1. hydrogenated a-SiCN containing 39 atom % H (Si36N22C28H54 supercell), reaction Si-C + CH3OH → Si-OCH3 + H-C of one molecule with one Si-C bond, product state for one representative 1.9 Å Si–C bond, attacked Si initially coordinated by 1 N and 3 C, leaving C by 1 H and 3 Si at 104°, 110° and 121° to that bond: r2SCAN+rVV10 (remark: the glass is a bond-switching model) net Bader charge of the silicon atom under attack 2.88 e, net Bader charge on the departing C -1.34 e, Bader charge on the O atom of the molecule -1.37 e, net Bader charge on the transferring H -0.12 e
2. methyl-terminated OSG (SiCOH) with Me/Si ≈ 0.67 (Si27C18O45H54 cell), reaction Si-CH3 + HF → Si-F + CH4 of one molecule with one Si-CH3 bond, pre-reaction complex at one representative 1.84 Å Si–C bond, attacked Si coordinated by 3 O and 1 C, leaving C by 3 H and 1 Si at 110°, 111° and 111° to that bond: r2SCAN+rVV10 (remark: the glass is a bond-switching model) net Bader charge of the silicon atom under attack 3.14 e, net Bader charge on the departing C -0.81 e, Bader charge on the F atom of the molecule -0.80 e, net Bader charge on the transferring H 0.75 e